First-principles data

Compound	Symmetry	Method	Calculated direct QP gap (G₀W₀+SOC) [eV]	Lowest direct bandgap relative to the fundamental bandgap (one-shot GW with spin-orbit interaction) [eV]
InAl2P3	Cc	G₀W₀@r2SCAN (with r2SCAN's spin-orbit coupling added)	2.77	0.19
monoclinic CaReN₃	C2/c, No. 15	G₀W₀@r2SCAN (with r2SCAN's spin-orbit coupling added)	3.20	0.11
hexagonal BaSb₂O(BO₃)₂	P6₃/m, No. 176	G₀W₀@r2SCAN (with r2SCAN's spin-orbit coupling added)	4.05	0.14
cubic SiAs₄Se₈	F4̄3m, No. 216	G₀W₀@r2SCAN (with r2SCAN's spin-orbit coupling added)	1.68	0.63